cobalt disilicide (CoSi2), type-B ledge (close-packed, with a triangular microfacet as its riser) on the (111)-oriented surface, CaF2 structure, unreconstructed (110) vicinal slab, stoichiometric single-height steps separated by 4.3 Å terraces ending in an intact Si-Co-Si sandwich, energetically preferred edge in PBEsol midway between the Si-rich and Co-rich limits, most undercoordinated atom Co with 6 neighbors, for the cobalt atom having 6 neighbors in a 2.76 Å radius | GGA-PBEsol | z − z_bulk (z along the outward normal of the vicinal surface) 0.03 Å | average bond length change relative to bulk 0.0 % | mean energy of the filled d states (EF set to zero) -1.96 eV
NiAl (Pm-3m), step along [011] on the Al-ended (100) surface, unreconstructed, one layer high, from the vicinal (3 -1 1) surface with terraces 6.1 Å wide, second lowest-energy edge termination in PBEsol at midway chemical potentials, whose least coordinated atom is Al with 6 neighbours, stoichiometric, mean over the Ni atoms with 13 neighbours within 2.98 Å | GGA-PBEsol | z − z_bulk (z along the outward normal of the vicinal surface) 0.04 Å | average bond length change relative to bulk 0.2 % | mean energy of the filled d states (EF set to zero) -2.36 eV